First-principles data

compound	space group	method	result
B₄MnTb	Pbam	r2SCAN	field gradient Vzz (Mn) 5.12 ×10²¹ V/m²; field gradient's asymmetry (Mn) 0.59; quadrupole coupling size (Mn) 40.9 MHz; highest NQR line (Mn) 11.6 MHz
Ga₂RuV₅	P4̄m2	r2SCAN	hydrostatic bulk modulus 203 GPa
Ru2TaGe	I4/mmm	r2SCAN	states at Fermi level with spin-orbit coupling 0.34 per eV per atom
B₂Nb₂Ru₅V	P4/mbm	r2SCAN	field gradient Vzz (Nb) -5.32 ×10²¹ V/m²; field gradient's asymmetry (Nb) 0.92; quadrupole coupling size (Nb) 41.1 MHz; highest NQR line (Nb) 6.36 MHz; field gradient Vzz (V) -1.30 ×10²¹ V/m²; field gradient's asymmetry (V) 0.00